Simulation summary

According to r²SCAN+rVV10, ZrMoS$_{2}$Te$_{2}$ (Cm) has a density of states within about 0.2 eV of the Fermi energy of 0.627 states/eV per atom. According to vdW-DF2, the (11$\bar{2}$0) surface of YZrCu$_{2}$Ga$_{2}$ (P$\bar{6}$m2) (6.4-Å-thick slab) has a density of states within about 0.2 eV of the Fermi energy of 0.998 states/eV per atom. At the SG4 level, the (11$\bar{2}$0) surface of Y$_{2}$BiTe (R$\bar{3}$m) (8.7-Å-thick slab) shows a density of states within about 0.2 eV of the Fermi energy of 0.623 states/eV per atom. At the r²SCAN+SOC level, BaSrAg$_{2}$Zn$_{2}$ (P$\bar{3}$m1) shows a density of states within about 0.2 eV of the Fermi energy of 0.607 states/eV per atom.